* MgSiP2 in Pna2_1: revTPSS (remark: doubtful: it includes the strain energy of another functional's geometry) enthalpy of formation -0.5 eV atom⁻¹
* Ba2SnTiO6 in Amm2: PBE (remark: without LO-TO splitting) highest phonon wavenumber at q = 0 (without LO–TO splitting) 653 cm⁻¹
* Zr2SSe3, sheet, on the lattice of Mo2SSe3: LDA (remark: doubtful) work function Φ 5.6 eV
* GeSi5N8 in Pm, +0.75% biaxial strain in the (001) plane: GFN1-xTB (tight binding) orientationally averaged effective hole mass (harmonic average) 1.839 mₑ, energy difference ΔE with respect to the unstrained lattice 1.296 meV/atom, average of the two in-plane principal stresses (tension taken as positive) 2.374 GPa
* Hf3TiS3Se5 in P3m1: vdW-DF-C09 near-Fermi-level density of states (DOS, window half-width ≈ 0.4 eV) 0.134 states/eV per atom
* rock-salt InN in Fm-3m: PBEsol lattice constant a 4.640 angstrom, theoretical density 8.563 g/cm3, average nearest-neighbor distance ⟨d_NN⟩ 2.320 angstrom [experiment: InN (wurtzite, P63mc): density = 6.88 g/cm³ (300 K)]
* PtCo2Fe3 in P-3m1: r2SCAN enthalpy of formation -0.2 eV atom⁻¹
* ZrS2, two-dimensional (2D) nanosheet, isotropic in-plane strain of -0.75%: HSEsol computed bandgap energy 1.9 eV
* B1-MoN in Fm-3m: PBE (remark: doubtful: it includes the strain energy of another functional's geometry) E − E(P63mc) 391.5 meV/atom
* Cu3AgO2 in R-3m: PBE lowest q = 0 optical phonon frequency ν_opt (minus sign if imaginary) 60.91 cm⁻¹
* Ta2As3 in C2/m: SevenNet-l3i5 (machine-learned potential) Hill-averaged shear modulus G_H 42.97 GPa, Young's modulus (Voigt–Reuss–Hill average) 113.2 GPa, ν_VRH 0.317, longitudinal acoustic velocity (polycrystalline average) 3.963 km/s, S-wave velocity of the polycrystalline material 2.053 km/s, θ_D^el 255.9 K
* BiLiO3 in R3c: PBEsol atomic volume 12 Å^3/atom
* Lu2ScIn9 in P-3m1, -1.6% biaxial strain in the (11-20) plane: PET-OMAD-S (machine-learned potential) atomic volume 22 Å^3/atom
* Ga2Pt2TiSr in Imm2: PET-OMAD-S (machine-learned potential) enthalpy of formation -0.6 eV atom⁻¹
* TaNbSrKO6 in F-43m: MACE-MPA-0 (machine-learned potential) atomic volume 13 Å^3/atom
* TlBiS3 in R3c, at 0.5 GPa: PBE0 computed bandgap energy 1.7 eV
* ScMgKN2 in P-4m2: r2SCAN bulk elastic modulus 51 GPa
* Pd, at 5 GPa: PBEsol lattice constant a 3.843 angstrom, theoretical density 12.45 g/cm3, average nearest-neighbor distance ⟨d_NN⟩ 2.718 angstrom, shortest bond length from Pd to its first coordination sphere 2.718 angstrom, distance from Pd to its farthest first-shell neighbor 2.718 angstrom, volume change -2.262 % [experiment: Pd (cubic, Fm-3m) at ambient pressure: density = 12.02 g/cm³ (293 K); Pd (fcc, Fm-3m) at ambient pressure: a = 3.891 Å]
* CaCdCl4, sheet, -1.5% uniaxial strain in its plane, at right angles to a shortest lattice vector: revPBE+D3 E_vac − E_VBM 8.1 eV
* GaP, +1.5% shear deformation between [110] and [001]: PBEsol average nearest-neighbor distance ⟨d_NN⟩ 2.346 angstrom, shortest bond length from Ga to its first coordination sphere 2.346 angstrom, distance from Ga to its farthest first-shell neighbor 2.361 angstrom
* Al3ScZn2O8 in Cm: MACE-MPA-0+D3(BJ) (machine-learned potential) Hill-averaged shear modulus G_H 73.57 GPa, Young's modulus (Voigt–Reuss–Hill average) 195.5 GPa
* GeSi3O8 in P2/m, (001) biaxial strain, ε_∥ = +2%, ε_⊥ = 0: WC computed bandgap energy 2.9 eV
* InTaScC in P3m1, ordered, space group P3m1, 33% unlike pairs: PBEsol enthalpy of formation -0.6 eV atom⁻¹
* NbHf2CN2 in Imm2: PBEsol enthalpy of formation -1.5 eV atom⁻¹
* AlGa2In3Sb6 in Cm, (001) in-plane biaxial strain of -1.5%: PBEsol computed bandgap energy 0.0 eV
* HfCO4 in Cc: HSE06@PBE computed smallest direct gap 6.469 eV
* GaCuO2 in Cmmm: PBE computed bandgap energy 0.0 eV [experiment: GaCuO2 (delafossite): optical gap = 3.6 eV (direct absorption edge)]
* SnSiO4 in F-43m, at 5 GPa: PBE+SOC computed bandgap energy 3.2 eV
* InScYN3 in P3m1: HSE06 computed smallest direct gap 3.196 eV
* SnCd2Se2Te in P3m1: PW91 near-Fermi-level density of states (DOS, window half-width ≈ 0.2 eV) 0.142 states/eV per atom
* CuLi2KO2 in I4mm: MACE-MPA-0 (machine-learned potential) atomic volume 14 Å^3/atom
* La2O3 in P-4m2: HSE06 computed smallest direct gap 3.594 eV [experiment: La2O3 (C-form, Ia-3): optical gap = 5.6 eV (film, onset of strong absorption, UV absorption edge)]